DFT results

HSE06 hybrid DFT gives a La(Hf)-C(O) pair in polar orthorhombic HfO2 (#29) (charge 0, spin 1/2, on the O site with 4 Hf at a mean 2.18 Å, about C1 symmetry, nucleus: Hf with 7 O at 1.99 to 2.61 Å and 1 C at 2.14 Å, 2.14 Å from the atom with the most spin) (remark: the electron may be partly the host's own; the isotropic part lacks core polarization) a ¹⁷⁷Hf Fermi contact hyperfine interaction of -17.4 MHz and a ¹⁷⁷Hf anisotropic hyperfine parameter b (A∥ = a + 2b) of 1.01 MHz.